Formula; Space group; Functional; Result
BeMn₃V₃Si₂; #189; DFT-r2SCAN; formation energy per atom -0.36 eV per atom
InCd₂AgSe₄; #82; r2SCAN+rVV10; "ρ_calc 5.66 g/cm³; energy relative to the most stable decomposition products 5 meV per atom; E_coh 3.02 eV per atom"